compound & space group & case & theory & result \\
\hline
rock-salt ZrC & Fm-3m & Ce substituting for Zr, 1 in 16 & r²SCAN+SOC & electronic density of states near the Fermi level (within about 0.4 eV) 0.162 states/eV per atom \\
Ti6NO2 & P-31m, trigonal & neutral B in an interstitial position (B_i), 27-atom cell & SCAN+rVV10 & electronic density of states near the Fermi level (within about 0.4 eV) 0.516 states/eV per atom \\
Ru2PtNiAl4 & P4/mmm, tetragonal & - & HSE06 hybrid DFT & electronic density of states near the Fermi level (within about 0.4 eV) 0.198 states/eV per atom \\
Ca2IrB & R3m, rhombohedral & - & mBEEF & electronic density of states near the Fermi level (within about 0.4 eV) 0.561 states/eV per atom \\
Zr4InSiC2 & P-6m2, hexagonal & neutral Zr antisite on the In site (Zr_In), 32-atom cell & HSE06 hybrid DFT & electronic density of states near the Fermi level (within about 0.4 eV) 0.354 states/eV per atom \\
Fe3PbGe2 & P6/mmm & - & WC & electronic density of states near the Fermi level (within about 0.4 eV) 1.049 states/eV per atom; spin polarisation in the vicinity of the Fermi level -52.27 %; largest on-site spin moment 1.198 μ_B \\
ZnNi2Se4 & I41/amd & Al substituting for Zn, 1 in 4 & DFT (PBEsol) & electronic density of states near the Fermi level (within about 0.4 eV) 0.601 states/eV per atom \\
Nb2Pd & Fmmm, orthorhombic & Mo incorporated on the Nb sublattice (Mo_Nb), 1 in 18 & r2SCAN meta-GGA & electronic density of states near the Fermi level (within about 0.4 eV) 0.682 states/eV per atom \\
Sc3Zn2In & P4/mmm & Nb substituting for Sc (8-fold site), 1 in 12 & HSE06 hybrid DFT & electronic density of states near the Fermi level (within about 0.4 eV) 0.446 states/eV per atom \\
Pd11Au4In9 & Cmmm, orthorhombic & - & HSE06 hybrid DFT & electronic density of states near the Fermi level (within about 0.4 eV) 0.286 states/eV per atom \\
Sr2MgCu3As4 & P-4m2, tetragonal & - & r²SCAN+rVV10 & electronic density of states near the Fermi level (within about 0.4 eV) 0.147 states/eV per atom \\
Sr2Pt3Zn4In & C222, orthorhombic & Ni incorporated on the Zn sublattice (Ni_Zn) (site 1 of 3), 1 in 12 & BEEF-vdW & electronic density of states near the Fermi level (within about 0.4 eV) 0.462 states/eV per atom \\
MoCrP4 & Cm, monoclinic & - & r²SCAN+rVV10 & electronic density of states near the Fermi level (within about 0.4 eV) 0.276 states/eV per atom \\
Nb6MoSn & Pm-3, cubic & - & HSE12s & electronic density of states near the Fermi level (within about 0.4 eV) 0.579 states/eV per atom \\
Hf2NiCu3Ga2 & P3m1 & neutral Ga vacancy (next to 6 Cu), 32-atom cell & DFT (PBEsol) & electronic density of states near the Fermi level (within about 0.4 eV) 0.492 states/eV per atom \\
SnSi7C2 & Cm, monoclinic & - & r²SCAN+SOC & electronic density of states near the Fermi level (within about 0.4 eV) 0.043 states/eV per atom \\
Nb2W2S7Te & P1, triclinic & neutral missing S atom (V_S) (site 1 of 7), 24-atom cell & r²SCAN+D3(BJ) & electronic density of states near the Fermi level (within about 0.4 eV) 0.332 states/eV per atom \\
YPt2Pd & P4/mmm, tetragonal & neutral missing Y atom (V_Y), 32-atom cell & v2-sregTM & electronic density of states near the Fermi level (within about 0.4 eV) 0.801 states/eV per atom \\
La5Pb3Se & P63/mcm, hexagonal & neutral Se antisite on the Pb site (Se_Pb), 36-atom cell & HSE06 hybrid DFT & electronic density of states near the Fermi level (within about 0.4 eV) 0.590 states/eV per atom \\
Bi2Te3-type indium(III) telluride & - & Ru incorporated on the In sublattice (Ru_In), 1 in 14 & r²SCAN+rVV10+SOC & electronic density of states near the Fermi level (within about 0.4 eV) 0.294 states/eV per atom \\
Nb3Bi & Pm-3n, cubic & Pb incorporated on the Bi sublattice (Pb_Bi), 1 in 8 & DFT (PBEsol) & electronic density of states near the Fermi level (within about 0.4 eV) 0.791 states/eV per atom \\
MoCoNi2 & I4/mmm, tetragonal & - & DFT (PBEsol) & electronic density of states near the Fermi level (within about 0.4 eV) 1.087 states/eV per atom \\
Pt2Ni2GeSi & P4mm, tetragonal & neutral missing Si atom (V_Si), 24-atom cell & HISS & electronic density of states near the Fermi level (within about 0.4 eV) 0.272 states/eV per atom \\
Sc4RhNi2Zn & R-3m & - & r²SCAN+rVV10 & electronic density of states near the Fermi level (within about 0.4 eV) 0.606 states/eV per atom \\